Calculated properties

When the reaction O-HfCl(OH)2* + H2O → O-Hf(OH)3* + HCl (co-reactant's ligand exchange; following O-H* + HfCl4 → O-HfCl3* + HCl and then O-HfCl3* + H2O → O-HfCl2(OH)* + HCl and then O-HfCl2(OH)* + H2O → O-HfCl(OH)2* + HCl; the grafted Hf is bonded to one O and one OH of the surface) on α-cristobalite SiO₂(101) terminated by 4.9 non-geminal single silanol groups per nm² (cell cross-section 1.63 nm² parallel to the surface) is calculated with RPBE//r2SCAN+rVV10 (remark: r2SCAN+rVV10 missed its lab check on barriers; the saddle may be that of another motion), the activation barrier from the adsorbed state is 0.61 eV, the ETS relative to separated reactants is 0.28 eV, the barrier for the back reaction of the adsorbed products is 0.08 eV and the effective energy barrier including the desorption step (largest climb from any state to any later state) is 0.71 eV.

We ran ωB97M-V//r2SCAN+rVV10 with a CCSD(T) cluster correction on the etch step (*Si)2(*SiH)SiF + HF(g) → (*Si)2SiF2 + *SiH2 (HF breaking the Si-Si dimer bond; biaxially strained by -2%) on Si(100)-(2×1), with one H on each dimer atom (1.14 nm² cell) (remark: r2SCAN+rVV10 missed its lab check on barriers) and found that its intrinsic activation energy (relative to the adsorbed reactant) is 1.75 eV, its transition state energy with respect to the separated reactants is 1.41 eV and its reverse barrier is 2.90 eV.